When gaseous MoO2(OH)2 (name: dihydroxodioxomolybdenum) is calculated with binary-encounter-Bethe (BEB) theory on Hartree-Fock orbitals with an ωB97M-V threshold (remark: not checked against measurements; Hartree-Fock's electronic state may differ from DFT's), the maximum total EI cross section is 9.39 Å² and the electron energy at the ionization cross section maximum is 101 eV.
We ran PBEsol ΔSCF on r²SCAN geometries on the germanium-arsenic pair (GeSi–AsSi) in α-quartz silicon dioxide (charge -1, atom: O with 1 Ge at 1.72 Å and 1 As at 1.82 Å, 1.7 Å from the defect) (remark: such values missed their lab check) and found that its O 1s core-level binding energy shift from the defect-free crystal is -2.00 eV.
We ran LAK on r²SCAN geometries on an O atom (bonded to 1 In, 1 Ga and 2 Zn; 3.09 Å from the defect) at interstitial H (charge -1; as H on metal; nearest metals Ga at 1.6 Å, Zn at 2.3 Å, Zn at 2.5 Å, In at 3.1 Å and Ga at 3.1 Å) in non-crystalline InGaZnO$_4$ formed by cooling at 270 kelvin per picosecond (remark: such values missed their lab check; a learned potential made the glass; usually not the lowest form at this charge) and found that its ¹⁷O quadrupole coupling constant (C_Q) is 2.61 MHz.
When a C atom (bonded to O and Co, and to Ir of the surface) of intact adsorbed CoCp(CO)2 on pristine iridium (111) substrate (coverage 0.98 × 10¹⁴ cm⁻²) is calculated with r²SCAN ΔSCF on r²SCAN+rVV10 geometries (remark: its lab check passed, but had no case like this; partly dissociated, with a bond stretched by over 18%; at best metastable, as a reacted form is lower), the carbon 1s electron binding energy below the Fermi level after calibration against a single experimental peak is 285.83 eV.